Simulation summary

formula & space group & case & method & remark & surface energy [J/m²] \\
\hline
tetragonal Co$_2$Ge (dicobalt germanide) & P4/nmm & (001) surface, film thickness 5.8 Å & HSE & doubtful: it includes the strain energy of another functional's geometry & 1.14 \\
Fe2Pd6Cu & Fmmm & (100) surface, 3.9 Å film & EAM (force field) & - & 1.71 \\
tetragonal FeRhPd & P4/nmm & (100) surface, film thickness 5.4 Å & r²SCAN & doubtful: it includes the strain energy of another functional's geometry & 1.95 \\
orthorhombic La$_4$SbSe$_2$S & Imma & (110) surface, film thickness 15.2 Å & HISS & doubtful: it includes the strain energy of another functional's geometry & 0.51 \\
Sn3BiTe4 & R-3m & (10-10) surface, 6.6 Å film & SOGGA & doubtful: it includes the strain energy of another functional's geometry & 0.39 \\
Hf2In4Ga & P4/mbm & (100) surface, 10.0 Å film & PET-OMAD-S (machine-learned potential) & - & 1.33 \\
tetragonal AgHg$_2$AlSe$_4$ & I$\bar{4}$2m & (100) surface, film thickness 15.0 Å & DFT-LDA & doubtful: it includes the strain energy of another functional's geometry & 0.45 \\
monoclinic Fe$_{10}$Si & C2/m & (100) surface, film thickness 9.9 Å & GGA-PBEsol & - & 3.22 \\